Calculated properties

## K2ZnSi2O6 (space group C222_1), sulfur atom occupying an oxygen lattice site (S_{O}) (site 4 of 4), 1 in 24
hybrid DFT (HSE06) results
substitution energy: 2.65 eV

## MAX-phase Ti2GaC, silicon atom occupying a gallium lattice site (Si_{Ga}), 1 in 8
DFT (PBEsol) results
substitution energy: -0.33 eV